Q: What does DFT-r2SCAN give for ScNi5 on c-BN(001)?
A: The interface energy is 3.44 J m⁻².

Q: What does r2SCAN with HSE06 band edges give for VPt2 on InGaP2(110) (remark: this method failed its lab check)?
A: The φBn is 0.93 eV and the φBp is 0.80 eV.

Task: estimate the r2SCAN+rVV10 with HSE06 band edges result for P63/mmc MnTe(10-10) on P63cm GdInO3(10-10) (remark: 4f levels left out).
Answer: valence band step from GdInO3 to MnTe 0.90 eV and conduction band step from GdInO3 to MnTe -1.57 eV

Task: estimate the r2SCAN+rVV10 result for orthorhombic Nb2B3(010)/orthorhombic Ca2Ge(100) (remark: this method failed a lab check: work of separation).
Answer: work of separation (WoS) 2.03 J m⁻²

Task: estimate the r2SCAN+rVV10 result for tetragonal ZrO2(001)/rhombohedral GeTe(11-20).
Answer: work of separation (WoS) 0.36 J m⁻², shortest nearest-neighbour distance across the interface 2.19 Å and interface dipole potential -0.19 eV

Q: What does DFT-r2SCAN give for the crystalline Hf3Au/Al2O3 interface (remark: a learned potential made the glass)?
A: The electrode work function (WF) after interface cleavage is 3.776 eV and the ideal work of separation with unrelaxed surfaces is 3.699 J m⁻².

Q: What does r2SCAN+rVV10 with HSE06 band edges give for P4/mmm BaNb7O9(001) on Pnnm RuAs2(101) (remark: this method failed a lab check: a barrier's change between two metals on one substrate)?
A: The φBn is 0.33 eV and the φBp is 0.67 eV.

Q: What does r2SCAN+rVV10 give for hexagonal YGa2(0001)/rhombohedral AlF3(01-12) (remark: this method failed a lab check: work of separation)?
A: The work of separation (WoS) is 1.52 J m⁻².

Q: What does r2SCAN+rVV10 give for 1L-SnSe2/Bi(0001)?
A: The work of separation without relaxation is 0.353 J m⁻², the equilibrium interlayer distance deq is 3.114 Å, the work function Φ of the contact is 4.048 eV and the vacuum level change (sheet-covered minus bare surface) is 1.105 eV.

Task: estimate the DFT-HSE06 result for Ti5Si3(10-11)/Si(001) interface with Al substituted for Si (1.69·10¹⁴ at./cm²) (remark: another sort of site lies lower; a nearly equal site gives another shift; the contact is strongly strained; the reference site may not be converged; an idealized interface; the same calculation in r2SCAN failed its lab check).
Answer: impurity energy at the interface relative to the Si interior -1.49 eV, segregation energy from bulk Ti5Si3 -1.87 eV and impurity energy in bulk Ti5Si3 relative to bulk silicon 0.38 eV

Task: estimate the r2SCAN+rVV10 result for a K(110)/TaN-ended Ta2N(10−11) stack.
Answer: interfacial cleavage energy 0.90 J m⁻², interfacial work of adhesion (bounded above by 2γ of the metal) 0.26 J m⁻², wetting angle 0 ° and interlayer distance at the interface 2.13 Å

Task: estimate the r2SCAN+rVV10 result for K(110) on ZrN(110) (rock salt structure).
Answer: interfacial cleavage energy 1.07 J m⁻², interfacial work of adhesion (bounded above by 2γ of the metal) 0.26 J m⁻², wetting angle 0 ° and interlayer distance at the interface 2.54 Å

Q: What does r2SCAN+rVV10 give for tetragonal LaOCl(001)/bcc Nb(110) (remark: carriers leaked into the film; this method missed its lab check)?
A: The out-of-plane electronic dielectric constant of the film is 3.95.

Q: What does r2SCAN+rVV10 give for Fm-3m NbC(100) on F-43m CdTe(110) (remark: this method failed a lab check: work of separation)?
A: The work of separation (WoS) is 0.62 J m⁻².

Task: estimate the dielectric-dependent PBE0 result for a GaN channel with a Ba0.6Hf0.4O1.4 dielectric (remark: a learned potential made the glass).
Answer: calculated electronic band gap of the insulating layer 5.235 eV

Task: estimate the r2SCAN+rVV10 result for bcc Ra(110)/cubic InAs(110).
Answer: shortest nearest-neighbour distance across the interface 3.25 Å and interface dipole potential -2.13 eV